First-principles data

compound & space group & system & method & result \\
\hline
Ge2Sn3ZnO6 & P4mm & - & r2SCAN+rVV10 & ΔEf -1.3 eV/atom \\
In6WO12 & R-3 & +0.8% biaxial strain in the (10-10) plane & GGA-PBEsol & me* 0.24 m_0 \\
YGeTaO6 & P312 & -1% biaxial strain in the (0001) plane & GGA-PBEsol & calculated Eg 3.5 eV \\
K2AgCuTe2 & P-6m2 & - & r²SCAN & calculated direct band gap 0.832 eV \\